Compound, Space group, Case, Theory, Remark, Result
IGZO, "R3m, No. 160", "hydrogen dopant on a gallium site, 1 out of 4", DFT-PBEsol, -, substitution energy 5.5 eV
WNi6Ga, "P4/mmm, No. 123", -, WC, -, calculated band gap 0.0 eV
ZrPtSi, "P6_3mc, No. 186", "neutral vacancy on the silicon sublattice, vs. pure elements, 36 atoms/cell", DFT-HSE06, doubtful: it includes the strain energy of another functional's geometry, defect formation energy 3.2 eV
ScCoAl5, "P4/mmm, No. 123", "gold dopant on a cobalt site, 1 out of 4", DFT-HSE06, -, density of states within about 0.4 eV of the Fermi level 0.244 states/eV per atom
BaNb7O9, "P4/mmm, No. 123", "carbon dopant on an oxygen site (site 1 of 4), 1 out of 18", DFT-r2SCAN, -, lattice constant a 4.205 Å; lattice constant c 12.57 Å; mean distance from the doped site to its 2 nearest neighbours 1.996 Å; change in volume per atom 1.175 %
ordered Zn0.5Hg0.5S0.25Te0.75, "Cm, No. 8", -, Stillinger-Weber (force field), -, volume 29 Å³/atom
WCr3, "Fm-3m, No. 225", "(110)-oriented surface, 6.2 Å thick film", PBEsol+SOC, doubtful, calculated band gap 0.0 eV
Hf2CSi, "P6_3/mmc, No. 194", "(11-20)-oriented surface, 4.9 Å thick film", DFT-HSE06, doubtful: it includes the strain energy of another functional's geometry, surface energy 2.4 J/m2
LaScSn6, "P4/mmm, No. 123", "neutral vacancy on the lanthanum sublattice, vs. pure elements, 32 atoms/cell", DFT-PBEsol, -, defect formation energy 2.5 eV
TiTa4W5, "P4/mmm, No. 123", -, PET-MAD-S 1.6 (machine-learned potential), -, lowest optical phonon at the zone centre (negative if imaginary) 37.17 cm⁻¹
ZrPd2Cu, "Pmmn, No. 59", "(100)-oriented surface, 9.1 Å thick film", DFT-PBEsol, -, surface energy 1.8 J/m2
Y3Sc2InN6, Cmmm, "(010) surface, 21.3 Å film", vdW-DF-cx, -, ionization energy 3.5 eV
half-Heusler ScRhTe, -, "nickel dopant on a rhodium site, 1 out of 8", r²SCAN+rVV10, -, substitution energy 1.6 eV
W4Ni9, "R-3m, No. 166", -, PET-OMat-S (machine-learned potential), -, elastic constant C44 76.91 GPa; Poisson's ratio (Hill average) 0.328; longitudinal speed of sound in a polycrystal 5.345 km/s; transverse speed of sound in a polycrystal 2.702 km/s; elastic Debye temperature 391.6 K
Zn2Al3MnS8, R-3m, -, OFR2, -, density of states within about 0.4 eV of the Fermi level 0.140 states/eV per atom; spin polarisation near the Fermi level 93.02 %; largest spin moment on one atom 3.740 μB
MnCoGe, P63/mmc, "Rh substituting for Co, 1 in 12", DFT (LDA), doubtful: it includes the strain energy of another functional's geometry, substitution energy 0.1 eV
In2GaP3, P21, "neutral P interstitial, 24-atom cell, from the pure elements", PET-OMat-S+D3(BJ) (machine-learned potential), -, defect formation energy 2.8 eV
BiTaO4, P-1, "Hf substituting for Bi (site 2 of 2), 1 in 4", r²SCAN-L, doubtful: it includes the strain energy of another functional's geometry, substitution energy -4.2 eV
CdHg5SeTe5, "P1, No. 1", -, DFT-r2SCAN, -, lattice constant a 4.599 Å; lattice constant b 7.974 Å; lattice constant c 12.18 Å
FeC6N6H8O2, "C2/m, No. 12", "sulfur dopant on a nitrogen site (next to 2 C), 1 out of 12", DFT-HSE06, -, calculated gap between filled and empty levels 1.588 eV; net spin moment of the cell 9 μB; largest spin moment on one atom 3.694 μB
Ta5Ru, "C2/m, No. 12", -, MACE-MPA-0 (machine-learned potential), -, shear modulus (Hill average) 77.35 GPa; Young's modulus (Hill average) 210.6 GPa; Poisson's ratio (Hill average) 0.361; longitudinal speed of sound in a polycrystal 4.718 km/s; transverse speed of sound in a polycrystal 2.199 km/s; elastic Debye temperature 284.5 K
Mg3Y3CuSi2, "P-62m, No. 189", -, SOGGA, -, density of states within about 0.2 eV of the Fermi level 0.321 states/eV per atom
Ti4WC4N, "R-3m, No. 166", "neutral vacancy on the carbon sublattice (next to 3 Ti and 3 W), supercell of 40 atoms", DFT-PBEsol, -, density of states within about 0.4 eV of the Fermi level 0.303 states/eV per atom
Ga4P3Sb, I-42m, "Si substituting for P (site 2 of 2), 1 in 12", r²SCAN+rVV10, doubtful, net spin moment of the cell 0.303 μB; largest spin moment on one atom 0.066 μB
BaHOBr, Pnma, "(010) surface, 4.3 Å film", DFT-r2SCAN, -, electron affinity 1.8 eV
ordered Mg0.375Zn0.625S, "P3m1, No. 156", "neutral vacancy on the zinc sublattice (site 3 of 5), supercell of 48 atoms", DFT-r2SCAN, -, mean outward shift of the defect site's first shell of neighbours 0.029 Å; largest shift of a host atom 0.087 Å
K2NiF4-type Ca2SiO4, I4/mmm, "Ta substituting for Ca, 1 in 10", DFT-r2SCAN, doubtful: two programs disagree under PBEsol, largest spin moment on one atom 1.413 μB
In5GaP6, "C2, No. 5", "(100)-oriented surface, 12.3 Å thick film", DFT (LDA), -, electron affinity 4.1 eV
Nb2Ni3Al, "P6_3/mmc, No. 194", -, DFT-r2SCAN, -, density 8.094 g/cm³; mean distance to the nearest neighbour 2.502 Å; lattice constant a 4.887 Å; lattice constant c 7.714 Å; mean distance from Ni to its 12 nearest neighbours 2.626 Å
Mg3BeC2, Pn-3m, -, PBEsol+D3(BJ), doubtful: it includes the strain energy of another functional's geometry, energy of mixing from Mg2C and Be2C in the Fm-3m structure 212.0 meV/atom
MnPd2In, "Fm-3m, No. 225", "(110)-oriented surface, 4.5 Å thick film", DFT-r2SCAN, -, net moment 1.2 μB/atom
ordered In0.25Al0.75P0.75As0.25, "Cm, No. 8", "(010)-oriented surface, 9.9 Å thick film", DFT-PBEsol, -, ionization energy 5.5 eV